Calculated properties

Q: What does MACE-MPA-0 (machine-learned potential) give for ordered In0.75Ga0.25P (Amm2, #38) (+2.25% shear, axes [100] and [010])?
A: The strain energy is 0.794 meV atom⁻¹ and the shearing stress (τ) is 0.450 GPa.

Task: estimate the PET-OMat-S (machine-learned potential) result for α-NbPd3 (ε_biax = -1.2% in the (100) plane).
Answer: strain energy 3.197 meV atom⁻¹ and average in-plane normal stress (+ tensile, − compressive) -2.777 GPa

Task: estimate the MS2 result for AgCu (P4/mmm, #123) (+3% [001] uniaxial strain, lateral dimensions fixed) (remark: doubtful: the k-mesh, or the interpolation on it, may be too coarse).
Answer: strain energy 4.208 meV atom⁻¹ and σ (uniaxial, tension positive) 4.586 GPa

Task: estimate the PET-OMat-S (machine-learned potential) result for rock-salt LaSb (Fm-3m) (-1% biaxial strain in the (001) plane).
Answer: strain energy 2.945 meV atom⁻¹ and average in-plane normal stress (+ tensile, − compressive) -1.392 GPa

Q: What does PET-OMat-S (machine-learned potential) give for CuAu-ordered In0.5Ga0.5P (uniaxial strain ε = +0.75% along [110])?
A: The strain energy is 0.304 meV atom⁻¹ and the σ (uniaxial, tension positive) is 0.533 GPa.

Q: What does PBEsol give for LaMn2Si2 (I4/mmm, #139) (+3% (001) biaxial strain, out-of-plane dimension fixed) (remark: doubtful)?
A: The strain energy is 25.08 meV atom⁻¹.

Task: estimate the PET-OMat-S (machine-learned potential) result for In6AsSb5 (P3m1, #156) (+3% (0001) biaxial strain, out-of-plane dimension fixed).
Answer: strain energy 17.26 meV atom⁻¹ and average in-plane normal stress (+ tensile, − compressive) 2.388 GPa

Q: What does PBE give for Ca2ZnN2 (I4/mmm, #139) (uniaxial strain ε = +1.2% along [110])?
A: The strain energy is 0.838 meV atom⁻¹ and the σ (uniaxial, tension positive) is 1.381 GPa.

Task: estimate the PET-OMat-S+D3(BJ) (machine-learned potential) result for Al5B2P7 (Imm2) (+1.5% biaxial strain in the (001) plane).
Answer: strain energy 4.042 meV atom⁻¹ and average in-plane normal stress (+ tensile, − compressive) 2.438 GPa

Task: estimate the non-SCC DFTB (tight binding) result for orthorhombic tridymite (silica) (C222_1, #20) (uniaxial strain ε = -1.5% along [010]).
Answer: strain energy 0.661 meV atom⁻¹ and σ (uniaxial, tension positive) -0.959 GPa

Q: What does optB88-vdW give for cubic LaAlO3 (Pm-3m) (+0.75% shear strain between [110] and [001])?
A: The strain energy is 0.324 meV atom⁻¹ and the shearing stress (τ) is 1.250 GPa.

Task: estimate the CHGNet 0.3.0 (machine-learned potential) result for InGa2ScN4 (P3m1) (-1% uniaxial strain along [0001]).
Answer: strain energy 0.682 meV atom⁻¹ and σ (uniaxial, tension positive) -1.442 GPa

Q: What does MEAM (force field) give for rock-salt titanium carbide (Fm-3m, #225) (+3% (111) biaxial strain, out-of-plane dimension fixed)?
A: The strain energy is 32.05 meV atom⁻¹ and the average in-plane normal stress (+ tensile, − compressive) is 14.81 GPa.

Task: estimate the MS2 result for InAl2GaPAs3 (Pm, #6) (ε_biax = +0.5% in the (001) plane).
Answer: strain energy 0.553 meV atom⁻¹ and average in-plane normal stress (+ tensile, − compressive) 0.761 GPa

Q: What does PBEsol give for ferroelectric lithium tantalate (ε_biax = -4.5% in the (0001) plane)?
A: The strain energy is 35.23 meV atom⁻¹ and the average in-plane normal stress (+ tensile, − compressive) is -12.23 GPa.

Q: What does GFN1-xTB (tight binding) give for GaAlPAs (Pmm2, #25) (ε_biax = -0.5% in the (001) plane)?
A: The strain energy is 0.326 meV atom⁻¹ and the average in-plane normal stress (+ tensile, − compressive) is -0.480 GPa.